First-principles data

With HSE06 + one-dimensional multiphonon theory, we obtain for Br at the O position in monoclinic hafnium dioxide (3-coordinate O site, mean O–Hf bond length 2.08 Å, spin-only moments 0 μB (charge +1) and 1 μB (charge 0)) (remark: from an extrapolated curve; near or past the s-wave limit, so it only shows fast capture; such values missed their lab check badly, and real capture can be far faster) a direct multiphonon capture cross-section at 300 K (electron capture at charge +1) of 7.7e-13 cm², a direct multiphonon capture cross-section at 150 K (electron capture at charge +1) of 1.6e-12 cm², a direct multiphonon capture cross-section at 450 K (electron capture at charge +1) of 4.9e-13 cm², a direct multiphonon capture coefficient at 300 K (electron capture at charge +1) of 7.3e-06 cm³/s and an activation energy of the capture cross-section near 300 K (electron capture at charge +1) of -0.03 eV. With DD-r2SCAN + one-dimensional multiphonon theory with HSE06 coupling, we obtain for Ag at the Ga position in gallium mononitride (net magnetization 2 μB (q = 0), 1 μB (q = -1)) (remark: from an extrapolated curve; other routes probably dominate; such values missed their lab check badly, and real capture can be far faster) a direct multiphonon capture cross-section at 300 K (hole capture at charge -1) of 5.1e-19 cm². With HISS + one-dimensional multiphonon theory with HSE06 coupling, we obtain for Hg at the Si position in 4H-carborundum (space group P6_3mc) (hexagonal Si site, spin moment 3 μB in charge state +1 and 2 μB in charge state 0) (remark: other routes probably dominate; such values missed their lab check badly, and real capture can be far faster) a direct multiphonon capture cross-section at 300 K (hole capture at charge 0) of 2.8e-19 cm². Calculations on Sb at the Si position in β-trisilicon tetranitride (net magnetization 0 μB (q = -1), 1 μB (q = -2)) with r2SCAN + one-dimensional multiphonon theory with HSE06 coupling (remark: it has rearranged away from the named sites; such values missed their lab check badly, and real capture can be far faster) yield a direct multiphonon capture cross-section at 300 K (electron capture at charge -1) of 3.4e-21 cm².